Calculated properties

Crystal  Case  Method  Remark  Result
c-SrTiO3:Y (Pm-3m) with Y_Sr on 12.5% of Sr sites, 2.1×10²¹ cm⁻³  neutral dopants in a periodic supercell, undoped r2SCAN lattice parameters, without SOC  LAK on r2SCAN geometries  not checked against measurements; forms that distort the whole host were lower  Fermi level above the conduction band edge 0.225 eV
α-Ga2O3 (R-3c) with Cl on 1.04% of the O sites (6.5×10²⁰ cm⁻³)  periodic array of neutral dopants, at the undoped r2SCAN lattice, no spin-orbit coupling  TASK on r2SCAN geometries  not checked against measurements  Fermi level above the conduction band edge (undoped host with as many electrons in jellium) 0.825 eV